Within r²SCAN+U, NaFe(SeO4)2 in No. 12 is found to have a √⟨u_a²⟩ of Na at 298 K of 0.146 Å, an rms displacement of Na along the b axis at 298 K of 0.187 Å, a square root of the c-axis mean-square displacement (MSD) of Na at 298 K of 0.118 Å, a √⟨u_a²⟩ of Fe at 298 K of 0.095 Å, an rms displacement of Fe along the b axis at 298 K of 0.081 Å and a square root of the c-axis mean-square displacement (MSD) of Fe at 298 K of 0.095 Å.
Within r²SCAN+rVV10, orthorhombic GeS is found to have a √⟨u_a²⟩ of Ge at 298 K of 0.118 Å, an rms displacement of Ge along the b axis at 298 K of 0.104 Å, a square root of the c-axis mean-square displacement (MSD) of Ge at 298 K of 0.125 Å, a √⟨u_a²⟩ of S at 298 K of 0.114 Å, an rms displacement of S along the b axis at 298 K of 0.097 Å and a square root of the c-axis mean-square displacement (MSD) of S at 298 K of 0.121 Å.
Within r²SCAN+U, Sr4CoNbO8 in Cmmm is found to have a √⟨u_a²⟩ of Nb at 298 K of 0.051 Å, an rms displacement of Nb along the b axis at 298 K of 0.060 Å, a square root of the c-axis mean-square displacement (MSD) of Nb at 298 K of 0.051 Å, a √⟨u_a²⟩ of O at 298 K of 0.083 Å, an rms displacement of O along the b axis at 298 K of 0.078 Å and a square root of the c-axis mean-square displacement (MSD) of O at 298 K of 0.082 Å.
Mg14NiMnO16 in P4/mmm was studied in r²SCAN+U, where its square root of the c-axis mean-square displacement (MSD) of Mg at 298 K equals 0.064 Å, its rms displacement of Mg perpendicular to c at 298 K equals 0.064 Å, its square root of the c-axis mean-square displacement (MSD) of Ni at 298 K equals 0.058 Å, its rms displacement of Ni perpendicular to c at 298 K equals 0.059 Å, its square root of the c-axis mean-square displacement (MSD) of Mn at 298 K equals 0.059 Å and its rms displacement of Mn perpendicular to c at 298 K equals 0.064 Å.
Within r²SCAN+rVV10, Cs3Ba2USe6 in No. 12 is found to have a √⟨u_a²⟩ of Cs at 298 K of 0.180 Å, an rms displacement of Cs along the b axis at 298 K of 0.160 Å, a square root of the c-axis mean-square displacement (MSD) of Cs at 298 K of 0.150 Å, a √⟨u_a²⟩ of Ba at 298 K of 0.106 Å, an rms displacement of Ba along the b axis at 298 K of 0.106 Å and a square root of the c-axis mean-square displacement (MSD) of Ba at 298 K of 0.132 Å.
Ba2ZrMoO6 in No. 139 was studied in r²SCAN+U, where its square root of the c-axis mean-square displacement (MSD) of Ba at 298 K equals 0.078 Å, its rms displacement of Ba perpendicular to c at 298 K equals 0.080 Å, its square root of the c-axis mean-square displacement (MSD) of Zr at 298 K equals 0.055 Å, its rms displacement of Zr perpendicular to c at 298 K equals 0.055 Å, its square root of the c-axis mean-square displacement (MSD) of Mo at 298 K equals 0.050 Å and its rms displacement of Mo perpendicular to c at 298 K equals 0.052 Å.
Ca2CdAs2 in No. 36 was studied in r²SCAN+rVV10, where its √⟨u_a²⟩ of Ca at 298 K equals 0.101 Å, its rms displacement of Ca along the b axis at 298 K equals 0.112 Å, its square root of the c-axis mean-square displacement (MSD) of Ca at 298 K equals 0.126 Å, its √⟨u_a²⟩ of Cd at 298 K equals 0.093 Å, its rms displacement of Cd along the b axis at 298 K equals 0.106 Å and its square root of the c-axis mean-square displacement (MSD) of Cd at 298 K equals 0.115 Å.
Within r²SCAN+rVV10, SrAg2SnSeS3 in No. 1 is found to have a √⟨u_a²⟩ of Ag at 298 K of 0.162 Å, an rms displacement of Ag along the b axis at 298 K of 0.165 Å, a square root of the c-axis mean-square displacement (MSD) of Ag at 298 K of 0.169 Å, a √⟨u_a²⟩ of Sr at 298 K of 0.143 Å, an rms displacement of Sr along the b axis at 298 K of 0.142 Å and a square root of the c-axis mean-square displacement (MSD) of Sr at 298 K of 0.130 Å.